Calculated properties

## intermetallic LaIrPt [Imma, no. 74]
HSE results
volume: 19 Å³/atom